Computed values

Compound	Space group	System	Theory	Span of ¹¹⁹Sn chemical isomer shifts among the tin sites [mm/s]	¹¹⁹Sn QS [mm/s]
SnSb3	R-3m	element: Sn	r2SCAN+rVV10	0.00	0.12
Ni3Sn	P63/mmc	element: Sn	r²SCAN	0.00	0.11